Calculated properties

## monoclinic ScTaS4 in #3
r²SCAN results
high-frequency relative permittivity: 8.82

## orthorhombic Li5ReN4 in #59
r²SCAN results
high-frequency relative permittivity: 4.10
lowest optical phonon frequency ω_opt(Γ): 119 cm^-1
max. Gamma-point phonon frequency (incl. LO/TO splitting): 963 cm^-1
lowest IR-active phonon frequency: 222 cm^-1
Δn(0): 0.43

## orthorhombic ordered Rb0.5Na0.5MgF3 in #36
r²SCAN results
high-frequency relative permittivity: 2.01
min. optical phonon freq.: 37 cm^-1
max. Gamma-point phonon frequency (incl. LO/TO splitting): 570 cm^-1
frequency of Na vibrating in phase with its periodic images: 126 cm^-1

## monoclinic ordered KI1.5Br0.5 in #12
r²SCAN results
high-frequency relative permittivity: 3.28